Calculated properties

formula	symmetry	method	B_0 [GPa]
TiIrAl	P3m1	PET-OMat-S (machine-learned potential)	142
B2NP	R3m	MACE-MPA-0 (machine-learned potential)	218